According to r2SCAN+rVV10, V_O near the a-La2O3/a-SiO2 interface (0.3 Å into the amorphous SiO2 from interface 1, total charge 0, reaction: the O vacancy + H2 → 2 H on its cations) (remark: one path at one site in one model; the H2 is bound to the site; not checked against measurements) has an energy of the transition state relative to the neutral site alone and H2 in the gas of 0.31 eV and an energy of the final state relative to the neutral site alone and H2 in the gas of -0.59 eV.